Ag7MnGaSn3Te4Se8 (space group P1) by r²SCAN+rVV10 => crystal density 5.79 g/cm3, energy relative to the most stable decomposition products 64 meV/atom, E_coh per atom 3.23 eV atom⁻¹
Hf₁₁SnN₁₆ (space group P-4, #81) by r²SCANh => mean atomic volume 10.9 Å³/atom
Li2BeO2 (space group P21/c) by r2SCAN => crystal density 2.37 g/cm3, energy relative to the most stable decomposition products 7 meV/atom, E_coh per atom 4.91 eV atom⁻¹
SrPbPt2O6 (space group P21/m) by r2SCAN => mean atomic volume 14.2 Å³/atom